- LaYHf2O7 (Imma, #74), +1% biaxial (100) strain at constant perpendicular cell length: PBEsol (remark: doubtful) energy relative to the unstrained cell 3.242 meV/atom
- rutile TiO2 (P42/mnm, #136), +0.75% [001] uniaxial strain: HSE06 (remark: doubtful: it includes the strain energy of another functional's geometry) energy relative to the unstrained cell 0.279 meV/atom
- TiVCN (P4/mmm, #123), +2% [001] uniaxial strain: CHGNet 0.3.0 (machine-learned potential) energy relative to the unstrained cell 2.277 meV/atom, uniaxial stress, positive in tension 3.751 GPa
- ZrTi6PtSi8 (Pm), +2.25% uniaxial strain along [001]: PET-OMat-S (machine-learned potential) energy relative to the unstrained cell 2.526 meV/atom, uniaxial stress, positive in tension 2.324 GPa
- ordered Cd0.5Hg0.5Te (P3m1, #156), +2.4% [1-100] uniaxial strain: PET-OMAD-S (machine-learned potential) energy relative to the unstrained cell 2.108 meV/atom, uniaxial stress, positive in tension 0.847 GPa
- tetragonal PbTiO3 (P4mm), -3.6% biaxial strain in the (110) plane: vdW-DF-cx (remark: doubtful: it includes the strain energy of another functional's geometry) energy relative to the unstrained cell -1.200 meV/atom
- 1T-SnSe2 (P-3m1), +2% biaxial strain in the (0001) plane: PBEsol+D3(BJ) energy relative to the unstrained cell 6.139 meV/atom, mean in-plane stress, positive in tension 1.743 GPa
- Pb3ZrTi2O9 (Pmm2, #25), +0.75% [100] uniaxial strain: LDA energy relative to the unstrained cell 0.383 meV/atom, uniaxial stress, positive in tension 1.288 GPa
- ordered In0.2Ga0.8N (R3m, #160), +3% biaxial (0001) strain at constant perpendicular cell length: LDA (remark: doubtful) energy relative to the unstrained cell 27.26 meV/atom
- CrMoN2 (P3m1, #156), [11-20], [0001] shear strain component = +1.5%: SevenNet-0 (machine-learned potential) energy relative to the unstrained cell -5.280 meV/atom, shear stress 2.348 GPa
- Ti6AlSiC4 (P-6m2), +1% biaxial strain in the (0001) plane: PET-OMat-S (machine-learned potential) energy relative to the unstrained cell 2.852 meV/atom, mean in-plane stress, positive in tension 3.590 GPa
- HfSn3Se6S2, freestanding sheet, under an in-plane biaxial strain of -0.75%: PET-MAD-S 1.6+D3(BJ) (machine-learned potential) energy relative to the unstrained cell 1.215 meV/atom, mean in-plane stress, positive in tension -0.639 N/m
- MgZn3O4 (Pmm2), +0.75% biaxial strain in the (001) plane: rigid-ion Morse (force field) energy relative to the unstrained cell 0.297 meV/atom, mean in-plane stress, positive in tension 0.522 GPa
- ordered Mg2Hf0.5Ti0.5O4 (P2221, #17), (001)-plane biaxial strain: +2.4%: PBEsol energy relative to the unstrained cell 7.298 meV/atom, mean in-plane stress, positive in tension 4.423 GPa
- anti-CdCl2-type Cs2O, (0001)-plane biaxial strain: -2.4%: MACE-MPA-0 (machine-learned potential) (remark: doubtful: it relaxed to a cell whose proportions differ from the given one's by over 8%) energy relative to the unstrained cell 2.738 meV/atom, mean in-plane stress, positive in tension -0.626 GPa
- Ti2W5 (Fmmm, #69), +1% [100] uniaxial strain: PET-OMAD-S (machine-learned potential) energy relative to the unstrained cell 1.006 meV/atom, uniaxial stress, positive in tension 2.062 GPa
- Ge2SiN4 (I-42d, #122), (001)-plane biaxial strain: -1%: PBE energy relative to the unstrained cell 1.996 meV/atom, mean in-plane stress, positive in tension -2.758 GPa
- BaSrBi (Imm2), -1.2% biaxial strain in the (100) plane: PBE energy relative to the unstrained cell 2.711 meV/atom, mean in-plane stress, positive in tension -0.756 GPa
- NaH (Fm-3m), -0.75% biaxial strain in the (001) plane: PBEsol energy relative to the unstrained cell 0.305 meV/atom, mean in-plane stress, positive in tension -0.432 GPa
- FeZn13 (C2/m, #12), (001)-plane biaxial strain: +0.5%: PBEsol (remark: doubtful) energy relative to the unstrained cell 0.355 meV/atom
- TiHf2O6 (C222), +3.6% shear strain between [100] and [010]: rev-vdW-DF2+U (remark: doubtful: it includes the strain energy of another functional's geometry) energy relative to the unstrained cell 1.331 meV/atom
- NbW4MoC6 (P-6m2), -3% biaxial strain in the (0001) plane, other dimensions held: PET-MAD-S 1.6 (machine-learned potential) energy relative to the unstrained cell 43.78 meV/atom, mean in-plane stress, positive in tension -22.79 GPa
- YSiGeNbS8 (I-4m2, #119), -3% biaxial (001) strain at constant perpendicular cell length: PBE energy relative to the unstrained cell 20.50 meV/atom, mean in-plane stress, positive in tension -5.350 GPa
- PdNiGeSi (Pmn21, #31), [100], [010] shear strain component = +1.5%: PET-MAD-S 1.6 (machine-learned potential) energy relative to the unstrained cell 0.783 meV/atom, shear stress 1.208 GPa